[DFT-r2SCAN] La3Pd8Zn3 (C2/m, #12): ratio of absorption cross-section to particle volume for a small sphere suspended in water at wavelengths of 400 to 700 nm = 16 μm²/μm³, ratio of absorption cross-section to particle volume for a small sphere suspended in water at wavelengths of 700 to 1350 nm = 6.4 μm²/μm³
[DFT-r2SCAN] CuCr5S8 (F-43m, #216): ratio of absorption cross-section to particle volume for a small sphere suspended in water at wavelengths of 400 to 700 nm = 9.9 μm²/μm³, ratio of absorption cross-section to particle volume for a small sphere suspended in water at wavelengths of 700 to 1350 nm = 5.0 μm²/μm³
[DFT-r2SCAN] Ag2AuGe (F-43m, #216): ratio of absorption cross-section to particle volume for a small sphere suspended in water at wavelengths of 400 to 700 nm = 13 μm²/μm³, ratio of absorption cross-section to particle volume for a small sphere suspended in water at wavelengths of 700 to 1350 nm = 3.3 μm²/μm³
[DFT-r2SCAN] HfPt9Sn2 (P4/mmm, #123): ratio of absorption cross-section to particle volume for a small sphere suspended in water at wavelengths of 400 to 700 nm = 8.8 μm²/μm³, ratio of absorption cross-section to particle volume for a small sphere suspended in water at wavelengths of 700 to 1350 nm = 2.5 μm²/μm³
[DFT-r2SCAN] rock-salt PaAs: ratio of absorption cross-section to particle volume for a small sphere suspended in water at wavelengths of 400 to 700 nm = 8.7 μm²/μm³, ratio of absorption cross-section to particle volume for a small sphere suspended in water at wavelengths of 700 to 1350 nm = 11 μm²/μm³
[DFT-r2SCAN] Ag3Zn5 (Cmmm): ratio of absorption cross-section to particle volume for a small sphere suspended in water at wavelengths of 400 to 700 nm = 11 μm²/μm³, ratio of absorption cross-section to particle volume for a small sphere suspended in water at wavelengths of 700 to 1350 nm = 2.1 μm²/μm³
[DFT-r2SCAN] YPd4Zn2Al (R-3m, #166): ratio of absorption cross-section to particle volume for a small sphere suspended in water at wavelengths of 400 to 700 nm = 29 μm²/μm³, ratio of absorption cross-section to particle volume for a small sphere suspended in water at wavelengths of 700 to 1350 nm = 3.9 μm²/μm³
[DFT-r2SCAN] Y2AgC (R-3m, #166): ratio of absorption cross-section to particle volume for a small sphere suspended in water at wavelengths of 400 to 700 nm = 18 μm²/μm³, ratio of absorption cross-section to particle volume for a small sphere suspended in water at wavelengths of 700 to 1350 nm = 6.0 μm²/μm³